Computed values

LiScCoH5 (P4/nmm), +3% biaxial strain parallel to (001) by TPSS => calculated smallest direct gap 0.193 eV
Al3SbAs2 (P3m1), sheared by +4.5% between the [11-20] and [1-100] axes by GW (G₀W₀@LDA) => calculated smallest direct gap 0.742 eV
Sc2GaN3 (Immm), fixed Sc2AlN3 cell by PBEsol => calculated smallest direct gap 1.616 eV
perovskite-type RbNbO3 (Amm2), +2% biaxial strain parallel to (001) by GW (G₀W₀@PBE) => calculated smallest direct gap 4.308 eV
MgZnHgTe3 (Imm2) by HSE06@PBE => calculated smallest direct gap 1.537 eV
ordered PbSn2S1.5Se1.5 (Pm), uniaxial strain ε = -1% along [001] by HSE06@PBE (remark: doubtful: the step to a band edge, which was taken from another method's bands, may not hold here) => calculated smallest direct gap 0.394 eV
CaSnO2 (P4mm) by rVV10 => calculated smallest direct gap 1.807 eV
SnF2Br2 (Cmmm), -2.4% biaxial strain parallel to (010) by HSE06 => calculated smallest direct gap 2.710 eV
PbSiS4 (I-4), at 3 GPa by B3PW91 => calculated smallest direct gap 1.966 eV
ordered Ge0.25Si0.75O2 (P2/m) by LDA => calculated smallest direct gap 3.978 eV
Zn3WN4 (Pmn21), -1.2% biaxial strain in the (100) plane by PBE0@PBE => calculated smallest direct gap 4.950 eV
AuHO2, sheet, -1.5% uniaxial strain along a shortest lattice vector by r²SCAN => calculated smallest direct gap 2.257 eV
KMgHBr2 (Pmmm), fixed RbMgHBr2 cell by r²SCAN => calculated smallest direct gap 4.985 eV
CaZnCl4 (P2/m) by GW (G₀W₀@PBE) => calculated smallest direct gap 6.162 eV
YLuTa2O8 (P2) by HSE06@PBE => calculated smallest direct gap 6.404 eV
ScB2N3 (C2/m) by LDA (remark: doubtful: the cells may differ in a second way, such as a distortion that only some of them made, so their differences needn't come from the stated change) => calculated smallest direct gap 1.403 eV
tetragonal perovskite SrTaNO2 by HSE06+D3(BJ) => calculated smallest direct gap 2.107 eV [measured: optical gap = 2.1 eV (perovskite, powder, from absorption onset wavelength, diffuse reflectance)]
AlTaO4 (Cmmm), at 9 GPa by HSE06 => calculated smallest direct gap 3.423 eV
YGa4N5 (R-3m) by PBE => calculated smallest direct gap 0.791 eV
PbMg2Se3 (P-3m1) by HSE06 => calculated smallest direct gap 1.891 eV
Mg2SiO4 (Fd-3m), -2.4% uniaxial strain along [110] by HSE06@PBE => calculated smallest direct gap 7.004 eV [measured: unstrained Mg2SiO4 (forsterite, olivine, Pnma): band gap = 8.8 eV (approximate)]
ZrTi2O6 (C222), at 1.5 GPa by PBEsol => calculated smallest direct gap 3.954 eV
ordered Ge2.5Si0.5N4 (Pm), +2% biaxial strain parallel to (100) by HSEsol => calculated smallest direct gap 3.745 eV
CdF2, two-dimensional (2D) nanosheet by HSEsol => calculated smallest direct gap 5.830 eV